Computed values

Calculations on Fe₃Ru₅Co₂Ni₄ (Amm2) with BEEF-vdW yield a density of states within about 0.4 eV of the Fermi energy of 1.425 states/eV per atom, a spin polarization near the Fermi level of -8.11 % and a largest single-site spin moment (m_max) of 2.510 μB.

Calculations on Ta4MoSSe9 (R3m) with TASK yield a density of states within about 0.4 eV of the Fermi energy of 0.489 states/eV per atom.

With vdW-DF2, we obtain for KPdH (Cmcm) an electron effective mass of 0.47 m_0.

Calculations on ScPdAg (Cmcm) with MS-B86bl yield a density of states within about 0.2 eV of the Fermi energy of 0.464 states/eV per atom.

Calculations on the (110) surface of Y8C4Bi (C2/m) (10.4 Å film) with GGA-PBEsol yield a work function Φ of 2.8 eV.

With HSE03, we obtain for the (110) surface of Ti2Pd2GaBi (I-42d) (8.6 Å film) a calculated min. direct gap of 0.272 eV.

Calculations on the point defect Mn(Pt) in PtN₂ (Pa3̄) (1 in 16) with mTASK yield a net spin magnetisation per cell of 3.002 μB and a largest single-site spin moment (m_max) of 3.684 μB.

Calculations on the point defect Y(Zn) (q = 0) in Y₂AuZn (P4/mmm) (32-atom cell, from the pure elements) with PET-OMat-S (machine-learned potential) yield a formation energy E_f of 2.0 eV.

Calculations on Au substituting for Ta in M'-LuTaO4 (P2/c) (1 in 4) with HSE (remark: doubtful) yield a calculated largest energy gap near the Fermi level of 3.147 eV.

Calculations on Sb substituting for Ge (site 1 of 4) in Ni6PtGe4 (P3m1) (1 in 12) with GGA-PBEsol yield an energy of substitution of 0.0 eV.

Calculations on Sr₄TaNb₃O₁₄ (Amm2) with SevenNet-l3i5 (machine-learned potential) (remark: doubtful: the cell and its end members may not have kept one structure) yield an alloy formation enthalpy from the Cmcm parent compounds Sr₂Ta₂O₇ and Sr₂Nb₂O₇ of -0.850 meV atom⁻¹.

Calculations on the point defect Va(Ag) (q = 0) in AgCu₂VSe₄ (P4̄2m) (32-atom cell) with HSE yield a calculated largest energy gap near the Fermi level of 1.644 eV and a calculated energy separation between the highest filled and lowest empty states of 0.000 eV.